Computed values

La<sub>2</sub>SnSe<sub>5</sub> (lanthanum tin selenide) (Pbam); MACE-MPA-0 (machine-learned potential) (remark: without LO-TO splitting); top zone-centre optical mode: 179 cm^-1
intermetallic Fe<sub>2</sub>PtAl<sub>3</sub> (P4/mmm); GGA-PBEsol (remark: without LO-TO splitting); top zone-centre optical mode: 377 cm^-1
ordered In<sub>0.4</sub>Al<sub>0.6</sub>P<sub>0.4</sub>As<sub>0.6</sub> (Imm2); SevenNet-0 (machine-learned potential) (remark: without LO-TO splitting); top zone-centre optical mode: 382 cm^-1
intermetallic Pt<sub>4</sub>Cu<sub>5</sub>Al (P-1); GGA-PBEsol (remark: without LO-TO splitting); top zone-centre optical mode: 324 cm^-1
Ti2VN3 (P21/m); PET-OMAD-S (machine-learned potential) (remark: without LO-TO splitting); top zone-centre optical mode: 610 cm^-1
W<sub>4</sub>AlSe<sub>8</sub> (tungsten aluminum selenide) (F-43m); GGA-PBEsol (remark: without LO-TO splitting); top zone-centre optical mode: 359 cm^-1
intermetallic Y<sub>3</sub>NiZn<sub>2</sub>Al<sub>3</sub> (P-62m); GGA-PBEsol (remark: without LO-TO splitting); top zone-centre optical mode: 306 cm^-1
intermetallic TiRhCu (I4mm); PET-OMat-S (machine-learned potential) (remark: without LO-TO splitting); top zone-centre optical mode: 237 cm^-1
Y2Ga3Al3 (R-3m); GGA-PBEsol (remark: without LO-TO splitting); top zone-centre optical mode: 321 cm^-1
ZrCo<sub>6</sub>Si<sub>6</sub> (zirconium cobalt silicide) (P6/mmm); MACE-MPA-0 (machine-learned potential) (remark: without LO-TO splitting); top zone-centre optical mode: 418 cm^-1
ordered Sr<sub>0.375</sub>Ca<sub>0.625</sub> (R-3m); GGA-PBEsol (remark: without LO-TO splitting); top zone-centre optical mode: 154 cm^-1
intermetallic Ag<sub>3</sub>Cu (P4/nmm); PET-OMAD-S (machine-learned potential) (remark: without LO-TO splitting); top zone-centre optical mode: 218 cm^-1